1. Mg$_{5}$Rh$_{4}$Cu (#123): r²SCAN states at the Fermi level 0.39 per eV per atom
2. Nb$_{4}$AuGeC$_{2}$ (#187): r²SCAN states at the Fermi level 0.62 per eV per atom
3. BiMnSe$_{2}$ (#166): r2SCAN+rVV10 states at the Fermi level 0.42 per eV per atom
4. Ca2AgAu4Ge3 (P-4m2): r²SCAN states at the Fermi level 0.35 per eV per atom
5. V$_{3}$Rh$_{7}$ (#12): r²SCAN states at the Fermi level 0.74 per eV per atom
6. Ca2Pt4Ga3Al (P-4m2): r²SCAN states at the Fermi level 0.41 per eV per atom
7. La$_{3}$Pt$_{8}$Cu (#160): r²SCAN states at the Fermi level 0.56 per eV per atom
8. MgNi$_{2}$Ge (#194): r²SCAN states at the Fermi level 0.56 per eV per atom
9. CaAu3Al7 (R-3c): r²SCAN states at the Fermi level 0.41 per eV per atom
10. Y$_{2}$FeNi$_{3}$P$_{4}$ (#115): r²SCAN states at the Fermi level 0.48 per eV per atom
11. V4Ir2CN (P-3m1): r²SCAN states at the Fermi level 0.52 per eV per atom
12. Zr$_{3}$Ge (#86): r²SCAN states at the Fermi level 0.99 per eV per atom